DFT results

## Si (elemental silicon), substitutional copper atom
HSE06 results
remark: this method missed its lab check on levels
full width at half maximum of the emission band at 300 K for electron capture at charge 0: 0.26 eV

## zinc-blende GeSi in F-43m, W on Ge's site
DD-RSH-CAM results
PL band width W(300 K) for hole capture by the -1 state: 0.21 eV

## beta-gallium sesquioxide, beryllium at the gallium position, Wyckoff position 4i, 4-fold coordinated by O, average bond length 1.85 Å
DD-RSH-CAM results
remark: this method missed its lab check on levels
full width at half maximum of the emission band at 300 K for electron capture at charge 0: 0.83 eV

## B-Nb2O5 in C2/c, Sc on Nb's site
HSE06 results
remark: a charge may not be stable
full width at half maximum of the emission band at 300 K for electron capture at charge -1: 0.79 eV

## monoclinic hafnium(IV) oxide, silver at the hafnium position
DD-RSH-CAM results
PL band width W(300 K) for hole capture by the -3 state: 0.71 eV

## argutite (germanium(IV) oxide), tantalum at the germanium position
DD-RSH-CAM results
remark: this method missed its lab check on levels
PL band width W(300 K) for hole capture by the 0 state: 0.68 eV

## rhombohedral lithium metaniobate in R3c, phosphorus interstitial
HSE06 results
remark: a lower state may be missing; this method missed its lab check on levels
PL band width W(300 K) for hole capture by the +2 state: 0.54 eV

## ferroelectric LiTaO3 in R3c, Sb on Ta's site
DD-RSH-CAM results
full width at half maximum of the emission band at 300 K for electron capture at charge +1: 0.81 eV

## GaP (gallium monophosphide), ruthenium interstitial
HSE06 results
remark: a lower state may be missing; this method missed its lab check on levels
full width at half maximum of the emission band at 300 K for electron capture at charge +1: 0.25 eV

## alpha-trisilicon tetranitride, chromium at the silicon position, Wyckoff position 6c, coordinated by 4 N at an average distance of 1.74 Å
HSE06 results
remark: this method missed its lab check on levels
full width at half maximum of the emission band at 300 K for electron capture at charge 0: 0.75 eV

## GaAl7N8 in Cm, chlorine at the nitrogen position, ordered alloy, Wyckoff 4b, NN: 3 Al + 1 Ga, d_avg = 1.90 Å
DD-RSH-CAM results
PL band width W(300 K) for hole capture by the +1 state: 0.75 eV

## trigonal yttrium oxide fluoride, titanium at the yttrium position
DD-RSH-CAM results
remark: this method missed its lab check on levels
PL band width W(300 K) for hole capture by the 0 state: 0.91 eV

## rutile magnesium difluoride in P42/mnm, phosphorus at the magnesium position
DD-RSH-CAM results
PL band width W(300 K) for hole capture by the 0 state: 1.18 eV

## AlSb (aluminium antimonide), germanium at the aluminum position
HSE06 results
remark: this method missed its lab check on levels
PL band width W(300 K) for hole capture by the 0 state: 0.22 eV

## monoclinic ZrO2 in P21/c, Ag on Zr's site
HSE06 results
PL band width W(300 K) for hole capture by the -3 state: 0.66 eV

## In3AlAs4 in P-43m, copper at the aluminum position, ordered phase of the alloy
HSE06 results
remark: may be too deep; this method missed its lab check on levels
PL band width W(300 K) for hole capture by the -2 state: 0.19 eV

## h-BN in P63/mmc, interstitial Ru
HSE06 results
remark: a lower state may be missing; this method missed its lab check on levels
PL band width W(300 K) for hole capture by the 0 state: 0.63 eV

## HfZrO4 (hafnium zirconate) in P21, cerium at the zirconium position, ordered phase of the alloy
DD-RSH-CAM results
remark: not checked against measurements
PL band width W(300 K) for hole capture by the -1 state: 0.74 eV

## C in Fd-3m, interstitial Fe
HSE06 results
remark: a lower state may be missing; this method missed its lab check on levels
PL band width W(300 K) for hole capture by the -1 state: 0.27 eV

## ZnInGaO4 (IGZO) in R3m, arsenic at the oxygen position, site 3a, local environment Ga: 1, Zn: 3, mean bond length at the site 1.98 Å
DD-RSH-CAM results
remark: this method missed its lab check on levels
PL band width W(300 K) for hole capture by the -1 state: 0.54 eV

## macedonite (lead(II) titanate), tantalum interstitial
HSE06 results
remark: a lower state may be missing; a less sure level; an unsure finite-size correction; the guest may have taken a host atom's site; this method missed its lab check on levels
PL band width W(300 K) for hole capture by the +4 state: 0.63 eV

## C-type yttrium sesquioxide, vanadium at the yttrium position, 24d site, 6-fold O coordination, mean distance 2.28 Å
DD-RSH-CAM results
remark: this method missed its lab check on levels
full width at half maximum of the emission band at 300 K for electron capture at charge +1: 0.89 eV